Calculated properties

wurtzite GaN [P63mc], Fe on Ga's site next to Mg on Ga's site, charge 0, spin 2, about Cs symmetry, nucleus: Ga with 4 N at 1.94 to 1.96 Å, 3.21 Å from the atom with the most spin, mean of 2 alike / r²SCAN on HSE06 geometries / quadrupole coupling eQVzz/h of ⁶⁹Ga: 7.74 MHz / net spin on the atom (in its Voronoi cell): 0.013 electrons
BP (F-43m) with Ge on 1.56% of the P sites (6.7×10²⁰ cm⁻³), periodic array of neutral dopants, at the undoped r2SCAN lattice, no spin-orbit coupling / TASK on r²SCAN geometries (remark: not checked against measurements) / shift on doping of the lowest level into which the valence band edge splits: -0.789 eV / spectral weight of the lowest level into which the valence band edge splits: 7 % / shift on doping of the second-lowest level into which the valence band edge splits: 0.133 eV / spectral weight of the second-lowest level into which the valence band edge splits: 92 %
reaction Mo2N(s) + NH3(g) → 2 MoN(s) + 3/2 H2(g) / rev-vdW-DF2 (remark: not checked against measurements) / electronic reaction energy: -0.30 eV / reaction free energy with each gas at 1 bar (200 °C): -0.66 eV / reaction free energy with each gas at 1 bar (300 °C): -0.67 eV / reaction free energy with each gas at 1 bar (400 °C): -0.69 eV
ZB InP, Ag_In center, charge -2, atom: P with 1 Ag at 2.47 Å and 3 In at 2.52 Å, 2.5 Å from the defect / r²SCAN / Bader charge of P (ground state): -0.72 e / change in the Bader charge of P (from the perfect crystal): 0.10 e
a-In–Ga–Zn–O with cation ratio In:Ga:Zn = 3:2:1, Ga atom (bonded to 5 O; to 4 O without the defect; 2.63 Å from the defect) at an O vacancy holding two H (charge +2; as one H on metal and a hydroxyl; the missing O was bonded to 3 In and 1 Ga; nearest metals In at 2.1 Å, In at 2.2 Å, Ga at 2.4 Å, In at 2.4 Å and Ga at 3.7 Å) / r²SCAN (remark: such values missed their lab check; a learned potential made the glass; the sign means little, as η is near 1) / quadrupole coupling C_Q of ⁷¹Ga: 9.5 MHz / field-gradient asymmetry η: 0.93
cubic diamond (C), Li_C center, charge -1, spin 1, about Cs symmetry, nucleus: C with 4 C at 1.49 to 1.55 Å, 1.49 Å from the atom with the most spin, mean of 2 alike / HSE06 / principal ¹³C hyperfine value (smallest in size): -6.04 MHz / principal ¹³C hyperfine value (middle in size): -8.51 MHz / principal ¹³C hyperfine value (largest in size): -9.03 MHz / core-polarization part of the isotropic ¹³C hyperfine coupling: 0.62 MHz
HfO2/SiO2 on Si0.75Ge0.25(001) strained to Si, Si atom (bonded to 1 O at 1.67 Å, 1 C at 1.86 Å, 1 Si at 2.32 Å and 1 Ge at 2.33 Å; bonded to the added C; 0.7 Å into the Si0.75Ge0.25 from the Si0.75Ge0.25/SiO2 interface at the channel's upper face) at a Si dangling bond (backed by one Ge, one O and one Si) with added CH3 (charge 0; 0.2 Å into the amorphous SiO2 from the Si0.75Ge0.25/SiO2 interface at the channel's upper face) in a stack / r²SCAN ΔSCF on HSE06 geometries (remark: atoms' shifts narrowly missed their lab check; one small model of the interface; the alloy is an ordered stand-in; the frozen core made Si's shifts 12% too large in test molecules) / core-level Si 2p binding-energy shift (relative to the same atom without the defect): -0.06 eV
hydroxyl-terminated monoclinic HfO2(-111) with 2.3 terminal and 2.3 bridged OH per nm², band of the symmetric Hf-O stretch of OH bonded to two Hf (mixed with the bend of OH bonded to two Hf; one mode per cell) at the reacting site after the step OH* + MeSO3H → O3SMe* + H2O, 1.3 nm² surface cell / PBEsol (remark: not checked against measurements; the product may have lower forms; less sure, as it couples to atoms that were held) / infrared intensity (per cell, field normal to the surface): 8.8 km/mol
F on N's site with added H near the interface of Al2O3 on GaN(0001), 6.2 Å into the GaN from interface 1, the Ga face, (0001), of GaN against Al2O3 / HSE06 (remark: one site in one model; shallow levels aren't counted) / stable charge with the Fermi level at the VBM of GaN: 3 e / stable charge with the Fermi level at the CBM of GaN: 1 e
a-SiOₓ (x = 1.5, Si44O66 model), reaction Si-Si + HCl → Si-Cl + H-Si of one molecule with one Si-Si bond, for cleavage of one 2.3 Å bond chosen for its low TS energy, with attack on Si bound to 2 O and 2 Si, the leaving-group Si joined to 3 O and 1 Si at 107°, 108° and 116° to the cleaved bond / transition-state theory on r²SCAN+rVV10 (remark: not checked against measurements; the glass is a bond-switching model; other bonds change too; may be several orders of magnitude too high; no tunnelling or back reaction) / log10 of the rate constant in s⁻¹ (once the molecule is beside the bond, 25 °C): -5.8 / log10 of the rate per bond in s⁻¹ (in equilibrium with the gas at 1 bar, 25 °C): -6.5
gaseous CCl4, name: carbon tetrachloride / binary-encounter-Bethe (BEB) theory on G0W0 levels//ωB97X-D3(BJ) (remark: not checked against measurements) / total electron-impact ionization cross section at 12 eV: 0.0781 Å² / total electron-impact ionization cross section at 15 eV: 1.82 Å² / total electron-impact ionization cross section at 20 eV: 5.31 Å² / total electron-impact ionization cross section at 30 eV: 10.3 Å² / total electron-impact ionization cross section at 50 eV: 14.3 Å² / total electron-impact ionization cross section at 70 eV: 15.0 Å²
a-In–Ga–Zn–O with cation ratio In:Ga:Zn = 1:3:6, Zn atom (bonded to 4 O; 3.08 Å from the defect) at an O vacancy (charge 0; the missing O was bonded to 2 Ga and 1 Zn; nearest metals Ga at 1.0 Å, Ga at 2.0 Å, Zn at 2.4 Å, Zn at 3.1 Å and Zn at 3.6 Å) / r²SCAN (remark: such values missed their lab check; a learned potential made the glass) / quadrupole coupling C_Q of ⁶⁷Zn: -20.3 MHz / field-gradient asymmetry η: 0.78
HfS2 (P-3m1) with 2.08% V substitution for Hf (3.1×10²⁰ cm⁻³), layered bulk, neutral dopants in a periodic supercell, undoped r2SCAN+rVV10 lattice parameters, without SOC / r²SCAN on r²SCAN+rVV10 geometries (remark: not checked against measurements) / mean energy of the majority-spin V d level in the valence band (above the valence band edge): -0.13 eV / bottom of the majority-spin V d level in the valence band (above the valence band edge): -0.19 eV / top of the majority-spin V d level in the valence band (above the valence band edge): -0.08 eV / filling of the majority-spin V d level in the valence band: 100 % / share on V of the majority-spin V d level in the valence band: 52 %
a-Si:H with 10 at.% H (H12Si108 model), reaction Si-H + HBr → Si-Br + H2 of one molecule with one Si-H bond, d(Si–H) = 1.49 Å, site selected for a low-lying TS, Si attacked (Si–H 1.49 Å, Si–Si 2.32, 2.32, 2.35 Å), H leaving (bonded to 1 Si) / r²SCAN+rVV10 (remark: this method missed its lab check on reaction energies; a learned potential made the glass; some cells of the glass have a lower form) / reaction energy (from the free gas and the empty glass, with the by-product removed to the gas, negative if favourable): -0.42 eV
ZB GaAs, Ag_Ga center, charge -1, spin 1/2, about C1 symmetry, nucleus: Ga with 4 As at 2.42 to 2.46 Å, 2.42 Å from the atom with the most spin / PBEsol on HSE06 geometries (remark: sensitive to the k-mesh) / net spin on the atom (in its Voronoi cell): 0.004 electrons
(Ca, Sn)-codoped w-GaN with Ca on 4.17% and Sn on 4.17% of cation sites, zero pressure, one Ga44Ca2Sn2N48 SQS / r²SCAN+rVV10 (remark: not checked against measurements) / lattice constant a: 3.214 Å / lattice constant c: 5.218 Å
initially clean Cu(111) surface with N at a coverage of 1.5 × 10¹⁴ cm⁻², recoil ejection of N from the surface, outermost N atom with 3 N-Cu bonds to the surface, 3.786 eV recoil along the outward surface normal, 0.66 nm² cell, 0 K, single trajectory / r²SCAN molecular dynamics / force pulling the N back (at 7.93 fs): 3.57 eV/Å / force pulling the N back (at 18.96 fs): 1.78 eV/Å / force pulling the N back (at 34.93 fs): 0.61 eV/Å / force pulling the N back (at 54.58 fs): 0.27 eV/Å / force pulling the N back (at 82.65 fs): 0.10 eV/Å
non-crystalline Ga-Zn oxide of metal composition Ga:Zn = 1:5, Ga atom (bonded to 4 O at 1.83 to 1.86 Å) (the lower in coupling of 2 such), sample 4, generated by quenching, no defect introduced / LAK on r²SCAN geometries (remark: such values missed their lab check; a learned potential made the glass) / quadrupole coupling C_Q of ⁷¹Ga: -16.8 MHz
cubic zinc-blende GaN with 25% of the cations substituted by Zn and 25% by Sn, zero pressure, one Ga24Zn12Sn12N48 SQS / r²SCAN+rVV10 / volume per cation site: 24.69 Å³
amorphous Ga-Zn oxide (Ga:Zn = 2:1), O atom (bonded to 3 Ga; 2.97 Å from the defect) at an O vacancy holding two H (charge 0; as two H on metals; the missing O was bonded to 2 Ga and 2 Zn; nearest metals Zn at 1.7 Å, Ga at 2.0 Å, Ga at 2.2 Å, Zn at 2.4 Å and Zn at 3.5 Å) / LAK on r²SCAN geometries (remark: such values missed their lab check; a learned potential made the glass) / quadrupole coupling C_Q of ¹⁷O: 5.07 MHz
monoclinic ZrO2 [P21/c], Li on Zr's site, charge -1, atom: Li with 5 O at 1.96 to 2.32 Å, part of the defect / r²SCAN / Bader charge of Li (ground state): 0.88 e
amorphous In-Ga oxide (In:Ga = 1:1), O atom (bonded to 3 In; 2.89 Å from the defect) at an O vacancy (charge +2; the missing O was bonded to 3 In and 1 Ga; nearest metals In at 2.4 Å, In at 2.5 Å, Ga at 2.7 Å, In at 2.7 Å and Ga at 3.2 Å) / r²SCAN (remark: such values missed their lab check; a learned potential made the glass; the structure isn't a minimum in HSE06) / quadrupole coupling C_Q of ¹⁷O: 5.26 MHz / field-gradient asymmetry η: 0.45
bixbyite In2O3, V_In-Ga_In complex, 6-fold O-coordinated In site (mean distance 2.19 Å) and 6-fold O-coordinated In site (mean distance 2.19 Å), total magnetic moment 1 μB for q = 0 and 0 μB for q = -1 / HSE06 (remark: a lower electronic state was found; such energies were too low in their lab check) / vertical photoionization energy (electron release from charge -1): 1.80 eV
c-BN, B_i center, net spin moment: 0 μB for charge +3, 1 μB for charge +2 / DD-r²SCAN (remark: one charge is never the lowest (negative U); such values missed their lab check) / vertical photoionization energy (electron release from charge +2): 5.52 eV / vertical emission energy if radiative (hole capture at charge +2): 1.16 eV
Ru(0001), with a quarter layer of O in hcp hollows (2×2), band of the symmetric N-C stretch of CH3 bonded to N (4 modes per cell) at the reacting site after the step Ti(NMe2)4 → Ti(NMe2)3* + NMe2*, 1.0 nm² cell / rev-vdW-DF2 (remark: not checked against measurements; the product may have lower forms) / infrared intensity (per cell, field normal to the surface): 37 km/mol
amorphous Al2O3 with a surface fluorine density of 7.2 nm⁻², Cl atom (bonded to Al of the surface) of reacted SiHCl3 (split into Cl2HSi (on O) and Cl (on Al)), adsorbed at a surface density of 0.90 × 10¹⁴ per cm² / PBEsol ΔSCF on r²SCAN+rVV10 geometries (remark: not checked against measurements; one small patch, and a learned potential made the glass; the surface is metastable, as it has a lower form; other products may be lower) / core-level Cl 2p3/2 binding-energy shift (relative to Cl bonded to Si in gaseous SiHCl3): -1.85 eV
rock-salt MgO, Sc_Mg-Ga_Mg complex, charge +1, spin 1/2, about C2v symmetry, nucleus: Mg with 6 O at 2.07 to 2.11 Å, 4.24 Å from the atom with the most spin, mean of 2 alike / PBEsol on HSE06 geometries (remark: this charge is never the stable one) / quadrupole coupling eQVzz/h of ²⁵Mg: -1.34 MHz / net spin on the atom (in its Voronoi cell): 0.010 electrons
one Sr atom on free-standing monolayer 1T-PtSe2 with two Se vacancies, one in each face and as close as they can be, where it lands, in a periodic sheet of 46 atoms / r²SCAN+rVV10 / highest filled level relative to the vacuum (on the atom's side): -4.78 eV / lowest empty level relative to the vacuum (on the atom's side): -4.18 eV
ZrHfO4 [#7], Y_Zr center, net spin moment: 2 μB for charge +1, 1 μB for charge 0 / DD-r²SCAN (remark: the same atoms are lower as another defect; the host also self-traps holes; such values missed their lab check) / vertical photoionization energy (hole release from charge +1): 2.12 eV
Ni2Al3 [P-3m1], Co migration by the vacancy mechanism, on Al's site, paired with a vacancy of Al / r²SCAN (remark: not checked against measurements; the host rearranges differently round the pair and the lone vacancy; in the lowest pair an atom of Ni has filled the Al vacancy and left its own site empty) / solute-vacancy binding energy (positive if they attract): 0.06 eV
bond-breaking step N2O* → NO* + nitrogen adatom on molybdenum (110) with a preadsorbed CO density of 10.7 nm⁻², supercell area of 1.12 nm² / rev-vdW-DF2 (remark: not checked against measurements; an adsorbed state may be short-lived) / reaction energy (each species adsorbed separately): -1.42 eV
H-covered 3C-SiC(001)-2×1, reaction Al(CH3)3(g) + H* → Al(CH3)2* + CH4(g) (exchange with a surface group; the two bonds swap partners) at a surface Si atom, 1.52 nm² cell / RPBE//r²SCAN+rVV10 (remark: not checked against measurements) / activation barrier (from the adsorbed state): 1.43 eV / transition-state energy (relative to the separated reactants): 1.69 eV / reverse barrier (from the adsorbed products): 1.71 eV / overall barrier (largest rise from any state to a later one, desorption included): 1.69 eV